formula	system	method	remark	result
amorphous HfO2 with 6.7 OH per nm²	reaction iPrOH → OiPr* + H* (by O-H scission; iPrOH = isopropanol), 1.19 nm² cell, gas at 10 Pa	transition-state theory on rev-vdW-DF2//r2SCAN+rVV10	this method missed its lab check on sticking probabilities; one patch of a glass that a learned potential made; with estimated vibrations	log10 of the rate constant of the reaction from the adsorbed state in s⁻¹ (250 °C) 9.1
beta-silicon nitride	nearest-neighbor Mg_Si–O_N pair, lowest formation energy configuration for each q	r²SCAN	the supercell may bias an open shell's anisotropy; not checked against measurements	slope of the formation energy with tensile biaxial strain in the (001) plane (charge +1, Fermi level at the valence band top) -231 meV/%; slope of the formation energy with tensile strain under uniaxial stress along [100] (charge +1, Fermi level at the valence band top, minimum over orientations) -84 meV/%; slope of the formation energy with tensile strain under uniaxial stress along [100] (charge +1, Fermi level at the valence band top, maximum over orientations) -49 meV/%